First-principles data

The (1 1 0) facet of HoCs₂F₅ (space group Pnma) was studied in band alignment in G0W0 (on r2SCAN's bands) (remark: about 1.2 eV less on a face of like energy; 4f levels left out), where its G0W0 ionization potential of the most stable surface equals 10.23 eV and its G0W0 electron affinity of the most stable surface equals -0.41 eV.
Fe$_3$Ni$_{13}$(0001) surface (space group P$\bar{6}$m2) was studied in RPBE, where its O adsorption energy (RPBE) equals 0.088 eV.
Cu$_2$MgSiSeS$_3$ (space group Cm) was studied in an optimally tuned hybrid (PBE-based), where its tuned short-range Hartree–Fock exchange fraction equals 25.4 % and its spatial spread of the Wannier orbital on which the hybrid functional is tuned equals 3.64 Å².
The (100) surface of Y2Ge (space group Pnma) was studied in DFT-r2SCAN, where its surface energy equals 1.03 J m-2.
Within r2SCANh, Ca8Ti15SiO40 (space group Cm) is found to have a volumetric mass density of 3.51 g/cc and an energy relative to competing phases of 44 meV per atom.
Within DFT-HSE06, Mg4ZnSe5 (space group R3m) is found to have a computed electronic band gap of 3.06 eV.
Within DFT-r2SCAN, AgCu₄Sm (space group F4̄3m) is found to have a bulk modulus B$_0$ of 116 GPa.
Ba$_{16}$Co$_{15}$SbO$_{48}$ (space group P$\bar{1}$) was studied in r2SCAN+U (remark: the magnetic order is undecided), where its largest site-resolved magnetic moment equals 1.32 μ_B, its magnetization equals 0.02 T and its energy gain of the FM state over the most stable alternative spin configuration equals -4 meV per magnetic atom.
Be31FeO32 (space group Fmm2) was studied in DFT-r2SCAN (remark: the magnetic order is undecided), where its largest site-resolved magnetic moment equals 3.11 μ_B, its magnetization equals 0.10 T and its energy gain of the FM state over the most stable alternative spin configuration equals 0.0 meV per magnetic atom.
Within DFT-r2SCAN, the (11-20) surface of 14H-SiC (space group P3m1) is found to have a surface energy of 3.10 J m-2. Experiment gives SiC (hexagonal, P63mc) a mean surface energy of 3 J/m².
Within DFT-r2SCAN, Ti$_4$SiN$_3$(10$\bar{1}$0) surface (space group P6$_3$/mmc) is found to have a r²SCAN ΔE$_{ads}$(O) of -1.757 eV.
CuGePSe (space group Pca21) was studied in DFT-r2SCAN, where its magnetic moment equals 0.00 μB per atom.